Formula; Case; Method; Result
aqueous [Ce(C6H4NO2)(H2O)7]²⁺; "capped square antiprismatic, doublet, ligand bound by 1 carboxyl O and 1 ring N; ligand, in any protonation state: picolinate"; ωB97M-V/SMD//B3LYP-D4 with no outer waters; "intrinsic atomic orbital charge on Ce 1.44 e; intrinsic atomic orbital charge on the picolinate ligand -0.54 e; mean intrinsic atomic orbital charge per water ligand 0.16 e; intrinsic atomic orbital charge on the most positive H 0.427 e; spin population on Ce 1.01"
Ce(P2O7)(H2O)6⁻ (aq); "square antiprismatic, doublet, ligand bound by 2 phosphoryl O; ligand, in any protonation state: pyrophosphate"; ωB97M-V/SMD//B3LYP-D4 with no outer waters; "intrinsic atomic orbital charge on Ce 1.41 e; intrinsic atomic orbital charge on the P2O7 ligand -3.11 e; mean intrinsic atomic orbital charge per water ligand 0.12 e; intrinsic atomic orbital charge on the most positive H 0.426 e; spin population on Ce 1.01"